At the r2SCAN+rVV10 level, C4H8N6O2 (space group P21/c) shows an E(VB) − E(VB−1) of 0.00 eV.

At the r²SCAN level, Ca<sub>2</sub>LuBiO<sub>6</sub> (space group P2<sub>1</sub>/c, #14) shows an E(VB) − E(VB−1) of 0.00 eV.

According to r2SCAN+rVV10, Ag<sub>2</sub>CdSnTe<sub>4</sub> (space group I-42m, #121) has an E(VB) − E(VB−1) of 0.00 eV.

According to r²SCAN, Sr4HfZr3O12 (space group P-1) has an E(VB) − E(VB−1) of 0.00 eV.

At the r²SCAN level, Bi2ScAlO6 (space group P21/c) shows an E(VB) − E(VB−1) of 0.00 eV.

At the r²SCAN level, Rb<sub>2</sub>RaCd<sub>2</sub>O<sub>4</sub> (space group C2/m, #12) shows an E(VB) − E(VB−1) of 0.01 eV.

According to r2SCAN+rVV10, Sn<sub>2</sub>SiSe<sub>4</sub> (space group Cm, #8) has an E(VB) − E(VB−1) of 1.24 eV.

According to r2SCAN+rVV10, C<sub>14</sub>H<sub>13</sub>O<sub>5</sub>P (space group P-1, #2) has an E(VB) − E(VB−1) of 0.00 eV.

According to r2SCAN+rVV10, TlCa2AcTe4 (space group P2/m) has an E(VB) − E(VB−1) of 0.71 eV.

According to r²SCAN, neodymium oxytelluride (space group I4/mmm, #139) has an E(VB) − E(VB−1) of 0.91 eV.

At the r²SCAN level, TlBiP<sub>2</sub>S<sub>6</sub> (space group P2<sub>1</sub>, #4) shows an E(VB) − E(VB−1) of 0.04 eV.

At the r2SCAN+rVV10 level, C<sub>3</sub>H<sub>10</sub>NO<sub>3</sub>P (space group P2<sub>1</sub>, #4) shows an E(VB) − E(VB−1) of 0.00 eV.